Computed values

* gas-phase reaction Ru(dmpd)2 → Ru(dmpd) + dmpd, dmpd: 2,4-dimethylpentadienyl: a collision-limit estimate on r²SCAN-D4//PBE0-D3(BJ) (remark: not checked against measurements) common logarithm of an upper bound on the high-pressure-limit rate constant in s⁻¹ at 200 °C -26.4, common logarithm of an upper bound on the high-pressure-limit rate constant in s⁻¹ at 300 °C -17.9, common logarithm of an upper bound on the high-pressure-limit rate constant in s⁻¹ at 400 °C -11.9
* wurtzite AlN:Si with 6.25% cation-site substitution and 2.08% of cation sites vacant for charge compensation, (0001) growth plane, -1% biaxial strain, one quasi-random Al44Si3N48 simulation cell, free of domain walls: r²SCAN (remark: not checked against measurements) elastic constant C11 415 GPa, elastic constant C12 148 GPa, elastic constant C13 103 GPa, elastic constant C33 402 GPa, elastic constant C44 116 GPa